First-principles data

| Compound | Functional | Remark | Single-path hopping rate in the most favourable direction at 25 °C [s⁻¹] | Single-path hopping rate in the most favourable direction at 100 °C [s⁻¹] | Single-path hopping rate in the most favourable direction at 250 °C [s⁻¹] | Single-path hopping rate in the most favourable direction at 400 °C [s⁻¹] |
|---|---|---|---|---|---|---|
| Mo adatom on pseudomorphic 2 ML Rh/Ru(0001) | transition-state theory on r2SCAN+rVV10 with PBEsol's prefactor | not checked against measurements; the slab's magnetism may be an artefact; the added element's arrangement is assumed | 11000 | 560000 | 5.1e+07 | 6.2e+08 |
| isolated Cu adatom on Cu(100) with in-surface Cr at a concentration of 1/4 ML | transition-state theory on RPBE with PBEsol's prefactor | not checked against measurements; the added element's arrangement is assumed | 27000 | 1.2e+06 | 8.9e+07 | 9.7e+08 |
| a single Mo adatom on Mo(110) under 3% of biaxial tension | transition-state theory on r2SCAN+rVV10 | not checked against measurements | 110 | 13000 | 2.7e+06 | 5.4e+07 |
| a single W adatom on W(110) under 1.5% of biaxial compression | transition-state theory on r2SCAN+rVV10 | not checked against measurements | 0.00011 | 0.20 | 990 | 110000 |